HfIrSn (#62) by BLYP (remark: doubtful: it includes the strain energy of another functional's geometry) -> relative total energy (P$\bar{6}$2m phase taken as zero) 170.2 meV/atom